Calculated properties

F at an interstitial site in a-InGaZnO4, defect charge -1, fluoride anion with Ga–F and Zn–F bonds of 1.92 and 2.12 Å, respectively
functional: DFT-r2SCAN
remark: a learned potential made the glass
highest harmonic wavenumber of the defect's atoms, with the host held: 429 cm-1
Bader charge of that F: -0.80 e